Crystal  Space group  System  Theory  Remark  Result
4H-SiC  P63mc  Nb on Si's site, 4H polytype, charge -1, spin 1, on the quasi-cubic site of Si, about C3v symmetry, nucleus: Si with 4 C at 1.84 to 1.92 Å, 2.9 Å from the atom with the most spin, mean of 3 alike  DD-PBE0 on HSE06 geometries  -  integrated spin magnetization in the atom's Voronoi volume 0.040 electrons
baddeleyite-type hafnium oxide  -  Ca at the Hf position neighboring Ta at the Hf position, charge -2, spin 1/2, about C1 symmetry, nucleus: Hf with 7 O at 2.04 to 2.24 Å, 3.58 Å from the atom with the most spin  DFT-HSE06  -  integrated spin magnetization in the atom's Voronoi volume 0.002 electrons; atomic d spin population ρ_d (PAW sphere) 0.002 electrons
wurtzite gallium nitride  -  Al at the Ga position neighboring Mn at the Ga position, charge 0, spin 2, about Cs symmetry, nucleus: Ga with 4 N at 1.95 Å, 3.18 Å from the atom with the most spin, mean of 2 alike  DFT-HSE06  -  integrated spin magnetization in the atom's Voronoi volume 0.009 electrons; s-orbital spin population in the atom's PAW sphere 0.003 electrons; p-orbital spin population in the atom's PAW sphere 0.004 electrons; atomic d spin population ρ_d (PAW sphere) 0.002 electrons
wurtzite aluminum nitride  -  Si at the Al position neighboring Ti at the Al position, charge -1, spin 3/2, about C1 symmetry, nucleus: Ti with 4 N at 2.07 to 2.24 Å, part of the defect and with the most spin  r2SCAN on HSE06 geometries  -  integrated spin magnetization in the atom's Voronoi volume 1.816 electrons
c-silicon  -  substitutional Au neighboring substitutional Se, charge 0, spin 1/2, about Cs symmetry, nucleus: Si with 3 Si at 2.32 to 2.36 Å and 1 Au at 2.37 Å, 2.37 Å from the atom with the most spin, mean of 2 alike  DFT-HSE06  sensitive to the k-mesh  integrated spin magnetization in the atom's Voronoi volume 0.188 electrons; s-orbital spin population in the atom's PAW sphere 0.013 electrons; p-orbital spin population in the atom's PAW sphere 0.069 electrons; atomic d spin population ρ_d (PAW sphere) 0.001 electrons
tetragonal hafnium silicate  I4_1/amd  Si antisite on the Hf site neighboring a Si antisite on the Hf site, charge -1, spin 1/2, about C1 symmetry, nucleus: Si with 4 O at 1.67 to 2.07 Å, part of the defect and with the most spin  PBEsol on HSE06 geometries  this charge is never the stable one  integrated spin magnetization in the atom's Voronoi volume 0.543 electrons
hexagonal lanthanum oxide  P-3m1  N at the O position neighboring N at the O position, charge -1, spin 1/2, on the O site with 6 La at a mean 2.73 Å and the O site with 4 La at a mean 2.39 Å, about Cs symmetry, nucleus: La with 6 O at 2.35 to 2.74 Å and 1 N at 2.74 Å, 2.74 Å from the atom with the most spin, mean of 2 alike  PBEsol on HSE06 geometries  this charge is never the stable one  integrated spin magnetization in the atom's Voronoi volume 0.012 electrons